Calculated properties

1. germanium(II) oxide(120) surface [Pca2₁], top layer Ge, then O, from the bulk band edges: r²SCAN+rVV10 ionization energy 5.07 eV
2. Ag₂Ca(001) surface [Imma], top layer Ca, then 2 Ag: r²SCAN work function 2.72 eV
3. AgAlSTe(11-1) surface [Cc], top layer S, then Al, from the bulk band edges: HSE ionization energy 6.08 eV
4. Ca₅S₄Se [C2/m], calcium-site lithium, Wyckoff position 4i (0.4, 0, 0.6): r²SCAN with HSE06 band edges (remark: further charges may be stable) emission width at 300 K (electron capture at charge 0) 0.40 eV
5. B₄MnVW₂(100) surface [Pmm2], top layer WMnB₂, then VWB₂ and, on the other side, top layer VWB₂, then WMnB₂: r²SCAN mean surface energy 3.59 J/m², mean tensile surface stress averaged over directions 2.8 N/m
6. Au₁₋ₓAgₓ (x = 0.746) [Fm-3m], random solid solution: r²SCAN formation energy -0.04 eV per atom
7. farringtonite (tribasic magnesium phosphate), (010) surface plane, top layer half a layer of Mg, then O: r²SCAN surface energy 1.14 J/m²
8. AgAlMg₂S₄(001) surface [I-42m], top layer half a layer of Mg, then 2 S, from the bulk band edges: HSE electron affinity 4.24 eV
9. HfSe₃Tl₂(10-1) surface [P2₁/m], top layer Tl, then Se: r²SCAN+rVV10 outer atoms move out from slab middle (Tl) -0.24 Å
10. manganese carbodiimide(11-20) surface [R-3m], top layer MnCN₂, then MnCN₂, from the bulk band edges: HSE ionization energy 5.14 eV
11. Ba₄MgN₆Si₂ [Fddd], barium-site neodymium, 16g site at (0.12, 0.12, 0.29): HSE (remark: further charges may be stable; 4f levels left out) transition level above valence band (+1/0) 2.53 eV, transition level below conduction band (+1/0) 0.02 eV
12. MgSeTeZn [R3m], vacant selenium site: r²SCAN+rVV10 with HSE06 band edges unpaired electrons (charge +2) 0.00, unpaired electrons (charge 0) 0.00, unpaired electrons (charge -1) 1